{"formula": "YInGe2O7", "sg": "C2", "xc": "evGW0@r2SCAN", "computed electronic band gap [eV]": 5.5}
{"formula": "ZnCd4S2Se3", "sg": "Imm2", "xc": "DD-RSH-CAM", "computed electronic band gap [eV]": 2.2}